Computed values

With r2SCAN, we obtain for CaIrPd intermetallic (space group Imma) a volume of 18.2 Å³/atom.
Calculations on ScAl5N6 (scandium aluminum nitride) (space group P-4m2) (biaxial ε∥ = -0.8%, (110) plane) with GW (G₀W₀@r²SCAN) (remark: doubtful: the result may have an error that comes from the set-up or the analysis) yield a theoretical smallest direct gap of 4.198 eV.
With rVV10, we obtain for Ta5VC6 (tantalum vanadium carbide) (space group P-3m1) a density of states within about 0.4 eV of the Fermi level of 0.364 states/eV per atom.
Calculations on SnGeSi (space group C2/m) with vdW-DF-cx (remark: doubtful: it includes the strain energy of another functional's geometry) yield a formation energy of 0.08 eV/atom.